1. InGaZnO₄ in the amorphous phase, O atom (bonded to 1 In, 1 Ga and 2 Zn; 2.74 Å from the defect) at an O vacancy (charge +2; the missing O was bonded to 2 In and 2 Ga; nearest metals Ga at 2.2 Å, In at 2.3 Å, Ga at 2.3 Å, In at 2.7 Å and Zn at 3.0 Å): r2SCAN (remark: such values missed their lab check; a learned potential made the glass; includes a lasting rearrangement of the glass) ¹⁷O quadrupolar coupling constant C_Q -2.96 MHz, EFG tensor asymmetry 0.81